## monoclinic Ge₄S₂SeTe (space group Cm)
DFT-HSE06 results
remark: doubtful: it includes the strain energy of another functional's geometry
ΔE relative to the Pm ordered structure (22% unlike pairs): -3.484 meV/atom

## SnHfSi2O8 (space group P2/m), Pm order with 67% unlike pairs
DFT-HSE06 results
remark: doubtful: it includes the strain energy of another functional's geometry
ΔE relative to the Pm ordered structure (22% unlike pairs): -2.532 meV/atom